Calculated properties

InAlPSb (P3m1, No. 156)
functional: PET-OMat-S (machine-learned potential)
bulk modulus: 50 GPa

InGaSe₂ (R3m, No. 160)
functional: PET-OMAD-S+D3(BJ) (machine-learned potential)
bulk modulus: 35 GPa

Nb₂ZrCN₂ (I4/mmm, No. 139)
functional: PET-OMat-S (machine-learned potential)
bulk modulus: 254 GPa

BiRuO₃ (R3c, No. 161)
functional: MACE-MPA-0 (machine-learned potential)
bulk modulus: 123 GPa

Sn3Si5 (C2/c)
functional: GFN1-xTB (tight binding)
bulk modulus: 76 GPa

bcc elemental chromium
functional: r2SCAN meta-GGA
remark: doubtful
bulk modulus: 285 GPa
measured: bulk modulus = 160 GPa (bcc)

K₂Na₂PBr (P4mm, No. 99)
functional: PET-MAD-S 1.6 (machine-learned potential)
bulk modulus: 16 GPa

Zn₂SeTe (R3m, No. 160)
functional: DFT (PBE)
bulk modulus: 49 GPa

B1 columbium carbide
functional: r2SCAN meta-GGA
bulk modulus: 312 GPa
measured: bulk modulus = 311 GPa (NaCl type)

CdSnSSe (P4/mmm, No. 123)
functional: MACE-MPA-0 (machine-learned potential)
bulk modulus: 50 GPa

DyFePd₄ (P6̄m2, No. 187)
functional: PET-OMat-S (machine-learned potential)
bulk modulus: 129 GPa

CoNi4Pd5 (P-6m2)
functional: EAM (force field)
bulk modulus: 157 GPa

ZrTiN₂ (P4/mmm, No. 123)
functional: DFT (PBEsol)
bulk modulus: 277 GPa

Au (Fm-3m)
functional: DFT (PBEsol)
bulk modulus: 176 GPa
measured: bulk modulus = 167 GPa

LaYCu₂Sb₄ (P4mm, No. 99)
functional: DFT-LDA
bulk modulus: 82 GPa

cubic cesium strontium bromide (Pm3̄m, No. 221)
functional: CHGNet 0.3.0 (machine-learned potential)
bulk modulus: 13 GPa